Simulation summary

| crystal | symmetry | case | theory | result |
|---|---|---|---|---|
| zirconium molybdenum tungsten telluride Zr₂MoWTe₁₆ | I422, no. 97 | - | SevenNet-l3i5 (machine-learned potential) | polycrystalline shear modulus in the Voigt-Reuss-Hill approximation 9.27 GPa; aggregate Young's modulus Y (VRH) 24.15 GPa; highest zone-center phonon frequency of the computed cell 158.6 cm-1; enthalpy of mixing ΔH_mix from the P422 end members ZrWTe₈ and ZrMoTe₈ -0.977 meV atom⁻¹ |
| scandium selenide ScSe | I4/mmm, no. 139 | Br-on-Se substitution (Br_Se), under -1.6% of biaxial strain in the (001) plane, 1 in 16 | r2SCAN | D(E) averaged from about 0.4 eV below to about 0.4 eV above EF 0.592 states/eV per atom |